r2SCAN+rVV10 gives Tiᵢ in stibnite diantimony trisulfide (remark: this charge state isn't settled) a Bader charge of the Ti atom in charge state +4 of 1.79 e, a Bader charge of the Ti atom in charge state +3 of 1.65 e, a Bader charge of the Ti atom in charge state -3 of 1.55 e and a Bader charge of the Ti atom in charge state -4 of 1.58 e.
r2SCAN+rVV10 gives Tiᵢ in 1T-hafnium(IV) sulfide [P3̄m1, trigonal] a Bader charge of the Ti atom in charge state +3 of 1.77 e, a Bader charge of the Ti atom in charge state +2 of 1.59 e and a Bader charge of the Ti atom in charge state +1 of 1.53 e.